HISS predicts that a Si dangling-bond site backed by three N and substituted with P, near the interface of Si3N4 on the polar orientations of GaN (5.1 Å into the amorphous Si3N4 from interface 2, the N face, (000-1), of GaN against Si3N4) (remark: one site in one model; shallow levels aren't counted; the defect moves or rebonds away from this site) has a stable charge state at the VBM of GaN of 2 e and a stable charge state at the CBM of GaN of -1 e.

TASK predicts that F on N's site with added H near the interface of Al2O3 on GaN(0001) (6.2 Å into the GaN from interface 1, the Ga face, (0001), of GaN against Al2O3) (remark: one site in one model; shallow levels aren't counted) has a stable charge state at the VBM of GaN of 3 e and a stable charge state at the CBM of GaN of 1 e.

HSE gives N at the O site near the SiO2-on-GaN polar-face interfaces (2.3 Å into the amorphous SiO2 from interface 1, the Ga face, (0001), of GaN against SiO2, at a site bonded to 2 Si) (remark: one site in one model; shallow levels aren't counted) a stable charge state at the VBM of GaN of 1 e and a stable charge state at the CBM of GaN of -1 e.